First-principles data

r2SCAN on r2SCAN+rVV10 geometries predicts that a C atom (in a molecule with no bond to the surface; bonded to 3 H and C) of intact adsorbed acetic acid on α-cristobalite SiO2(101) with 4.9 single silanols per nm² (coverage 0.61 per nm²) has a ground-state q_Bader(C) of 0.02 e, a final-state Bader charge of C, including the core-hole charge of -1.12 e and an adsorbate's uptake of Bader electrons in response to core ionisation (overstates the charge transfer) of 0.06.